[rev-vdW-DF2//r2SCAN+rVV10] amorphous SiO2 surface bearing 4.1 OH groups per nm², reaction O-H* + CoCp(CO)2 → O-Co(CO)2* + CpH (CoCp(CO)2 = dicarbonyl(cyclopentadienyl)cobalt) at a full inhibitor layer of acetic acid (bound by AcOH + OH* → C2H3O2* + H2O; 3.4 per nm²), 1.45 nm² supercell (remark: not checked against measurements; from a constrained structure, not a true saddle; one patch of a glass that a learned potential made; the slab has a lower form): apparent activation energy relative to the separated reactants = 2.24 eV, transition-state energy relative to the adsorbed state = 2.80 eV, transition-state energy difference between the inhibited and uninhibited surfaces (inhibited − uninhibited, each at its best site) = 1.09 eV
[optB88-vdW//r2SCAN+rVV10] bare TiN(100), reaction [C8H17O3P]H* + MoO2Cl2 → [C8H17O3P]MoOCl2(OH)* at a full inhibitor layer of octylphosphonic acid (bound by OctPO3H2 → PC8H18O3* + ½ H2; 5.0 per nm²), less one molecule per cell,, 1.78 nm² cell (remark: not checked against measurements; a higher saddle may lie on the way; its electronic state is in doubt; the top may be a constrained point on the way into the layer): apparent activation energy relative to the separated reactants = -0.11 eV
[optB88-vdW//r2SCAN+rVV10] pristine Cu(111), reaction CoCp(CO)2 → Co(C5H5)(CO)* + CO* (CoCp(CO)2 = dicarbonyl(cyclopentadienyl)cobalt) at a full inhibitor layer of acetic acid (bound by AcOH → C2H3O2* + ½ H2; 6.7 per nm²), less one molecule per cell,, 1.48 nm² supercell (remark: not checked against measurements; the inhibitors move aside, over an unknown barrier): apparent activation energy relative to the separated reactants = 1.14 eV, transition-state energy relative to the adsorbed state = 1.92 eV, transition-state energy difference between the inhibited and uninhibited surfaces (inhibited − uninhibited, each at its best site) = 1.77 eV, reaction energy with the products still adsorbed, referenced to the separated reactants = 0.77 eV
[rev-vdW-DF2//r2SCAN+rVV10] hydroxylated (0001) face of hexagonal La2O3 at an areal OH density of 10.0 nm⁻², reaction Ru(tmm)(CO)3 → RuC7H6O3* (in which the surface's O-H bond parts; Ru(tmm)(CO)3 = tricarbonyl(trimethylenemethane)ruthenium) at a full inhibitor layer of butanethiol (bound by BuSH + OH* → C4H9S* + H2O; 5.8 per nm²), less one molecule per cell,, 1.20 nm² supercell (remark: not checked against measurements; a higher saddle may lie on the way; an unconfirmed saddle; the slab has a lower form; the surface has many forms, and lower ones may exist): apparent activation energy relative to the separated reactants = 1.97 eV, transition-state energy relative to the adsorbed state = 2.55 eV, transition-state energy difference between the inhibited and uninhibited surfaces (inhibited − uninhibited, each at its best site) = 1.98 eV
[rev-vdW-DF2//r2SCAN+rVV10] bare Ru(0001), reaction [C4H9Si]H* + Ru(EtCp)2 → [C4H9Si]Ru(EtCp)* + EtCpH (Ru(EtCp)2 = bis(ethylcyclopentadienyl)ruthenium) at a full inhibitor layer of butylsilane (bound by SiH3(nBu) → SiC4H10* + H2; 6.3 per nm²), less one molecule per cell,, 1.57 nm² cell (remark: not checked against measurements; from a constrained structure, not a true saddle; the reference layer relaxed to a lower form): apparent activation energy relative to the separated reactants = 8.34 eV, transition-state energy relative to the adsorbed state = 8.93 eV
[HSE06-D3(BJ)//r2SCAN+rVV10] bare amorphous HfO2 surface, reaction Ru(tmm)(CO)3 → Ru(tmm)(CO)2* + CO (Ru(tmm)(CO)3 = tricarbonyl(trimethylenemethane)ruthenium) at a full inhibitor layer of (dimethylamino)trimethylsilane (bound by SiMe3(NMe2) → SiC3H9* + C2H6N*; 0.8 per nm²), 1.19 nm² supercell (remark: not checked against measurements; one patch of a glass that a learned potential made): apparent activation energy relative to the separated reactants = 0.63 eV, transition-state energy relative to the adsorbed state = 1.75 eV, transition-state energy difference between the inhibited and uninhibited surfaces (inhibited − uninhibited, each at its best site) = 0.40 eV, reaction energy with the products still adsorbed, referenced to the separated reactants = 0.11 eV, reaction energy between isolated reactants and isolated products = 0.32 eV
[rev-vdW-DF2//r2SCAN+rVV10] pristine W(110), reaction SiH2(NEt2)2 → SiH(NEt2)2* + H* (SiH2(NEt2)2 = bis(diethylamino)silane) at a full inhibitor layer of aniline (bound by aniline → C6H6N* + ½ H2; 2.7 per nm²), less one molecule per cell,, 1.48 nm² supercell (remark: not checked against measurements; an unconfirmed saddle): apparent activation energy relative to the separated reactants = -2.10 eV, transition-state energy difference between the inhibited and uninhibited surfaces (inhibited − uninhibited, each at its best site) = 1.31 eV
[optB88-vdW//r2SCAN+rVV10] clean NiSi(010) (Pnma setting, b the shortest axis), reaction Ru(EtCp)2 → Ru(EtCp)* + EtCp* (Ru(EtCp)2 = bis(ethylcyclopentadienyl)ruthenium), 1.13 nm² supercell (remark: r2SCAN+rVV10 missed its lab check on barriers; a higher saddle may lie on the way; crowded by its periodic images; the slab has a lower form): apparent activation energy relative to the separated reactants = -1.61 eV
[r2SCAN+rVV10] OH-terminated disordered RuO2 layer on Ru(0001) at 3.8 OH/nm², modelling native ruthenium oxide, reaction O-[C4H12NSi]* + Hf(NMe2)4 → O-Hf(NMe2)3* + [C4H12NSi]NMe2 (Hf(NMe2)4 = tetrakis(dimethylamido)hafnium) at a full inhibitor layer of bis(dimethylamino)dimethylsilane (bound by SiMe2(NMe2)2 + H* → SiC4H12N* + C2H7N; 1.9 per nm²), 1.57 nm² supercell (remark: not checked against measurements; from a constrained structure, not a true saddle; one patch of a glass that a learned potential made): apparent activation energy relative to the separated reactants = -0.04 eV, transition-state energy relative to the adsorbed state = 1.09 eV
[ωB97M-V//r2SCAN+rVV10] bare amorphous Al2O3 surface, reaction Ru(PhEt)(Et-chd) → Ru(PhEt)* + Et-chd (Ru(PhEt)(Et-chd) = (1-ethyl-1,4-cyclohexadiene)(ethylbenzene)ruthenium), 1.11 nm² supercell (remark: r2SCAN+rVV10 missed its lab check on barriers; a higher saddle may lie on the way; a lower path may exist; crowded by its periodic images; one patch of a glass that a learned potential made; the saddle may be that of another motion): apparent activation energy relative to the separated reactants = -0.21 eV
[optB88-vdW//r2SCAN+rVV10] pristine Mo(110), reaction [C5H14NSi]* + Ta(NtBu)(NMe2)3 → NMe2* + [C5H14NSi]Ta(NtBu)(NMe2)2* (Ta(NtBu)(NMe2)3 = (tert-butylimido)tris(dimethylamido)tantalum) at a full inhibitor layer of (dimethylamino)trimethylsilane (bound by SiMe3(NMe2) → SiC5H14N* + ½ H2; 2.0 per nm²), 1.54 nm² supercell (remark: not checked against measurements; an unconfirmed saddle): apparent activation energy relative to the separated reactants = 1.43 eV, transition-state energy relative to the adsorbed state = 2.37 eV
[rev-vdW-DF2//r2SCAN+rVV10] pristine Co(0001), reaction [C4H9S]* + MoCl5 → Cl* + [C4H9S]MoCl4 at a full inhibitor layer of butanethiol (bound by BuSH → C4H9S* + ½ H2; 6.1 per nm²), 1.47 nm² supercell (remark: not checked against measurements; a higher saddle may lie on the way; an inhibitor lifts off the surface, over an unknown barrier; from a constrained structure, not a true saddle; includes a rearrangement of the surface; the top may be a constrained point on the way into the layer): apparent activation energy relative to the separated reactants = 1.89 eV
[optB88-vdW//r2SCAN+rVV10] amorphous Si3N4 with 4.3 NH2 and 4.3 NH per nm², reaction Si(NCO)4 → SiC4N4O4* (in which the surface's Si-N bond parts), 1.16 nm² cell (remark: r2SCAN+rVV10 missed its lab check on barriers; its edge-sharing tetrahedra may be unusually reactive; one patch of a glass that a learned potential made; the reference surface relaxed to a lower form; the slab has a lower form; the surface rearranged as it relaxed): apparent activation energy relative to the separated reactants = -0.30 eV
[rev-vdW-DF2//r2SCAN+rVV10] hydroxylated monoclinic ZrO2(-111), with 4.5 bridging OH per nm², carrying the product of O-H* + Ru(dmpd)2 → O-Ru(dmpd)* + Hdmpd, reaction Ru(dmpd)* + H2 → RuH* + Hdmpd, 1.33 nm² supercell (remark: not checked against measurements; the precursor's own reaction is doubtful): apparent activation energy relative to the separated reactants = 0.50 eV, reaction energy with the products still adsorbed, referenced to the separated reactants = 0.19 eV, reaction energy between isolated reactants and isolated products, surface annealed = 2.87 eV